Calculated properties

1. TaNb3Mo4 in Pmmm, W substituting for Mo (next to 4 Nb and 4 Ta), 1 in 16: GGA-PBEsol substitution energy E_sub 0.2 eV
2. Nb2IrSi2 in C2/m, No. 12, Al substituting for Si (Al_Si) (next to 1 Ir, 7 Nb and 1 Si), 1-in-12 replacement: SCAN+rVV10 (remark: doubtful: it includes the strain energy of another functional's geometry) substitution energy E_sub 0.6 eV
3. BaMg2SbBi in P3m1, No. 156, P substituting for Sb (P_Sb), 1-in-9 replacement: vdW-DF-cx (remark: doubtful: it includes the strain energy of another functional's geometry) substitution energy E_sub -0.1 eV
4. ScHfPd4Si2 in Amm2, No. 38, In substituting for Si (In_Si) (next to 6 Pd and 3 Sc), 1-in-8 replacement: DFT-LDA (remark: doubtful: it includes the strain energy of another functional's geometry) substitution energy E_sub 1.4 eV